Calculated properties

the fcc Cu(001) / Ru-terminated CsCl-type RuAl(001) junction (bottom layer named first, 13:10 surface-cell coincidence, residual strain ≤ 1.7%, close-packed rows at 15° to those of the preceding crystal) was studied in DFT-r2SCAN (remark: an idealized interface; a layer is distorted or partly rebuilt; a lower structure may exist), where its net Bader charge of the lower Cu normalized to interface area equals -0.3 e/nm² and its net Bader charge per unit area on the top RuAl equals 0.3 e/nm².

the Cu/TaC/Cu sandwich with fcc (111) metal and a 4-plane B1 TaC(001) interlayer (layers named in order from the bottom, domain matching 9:5:9 in surface cells, strain within 1.3%, close-packed rows offset in azimuth by 16° then 16° relative to the preceding layer, two leads crystallographically aligned) was studied in DFT-r2SCAN (remark: an idealized interface), where its net Bader charge of the lower Cu normalized to interface area equals -0.6 e/nm², its net Bader charge per unit area of the TaC equals 1.2 e/nm² and its Q_Bader/A of the upper Cu equals -0.6 e/nm².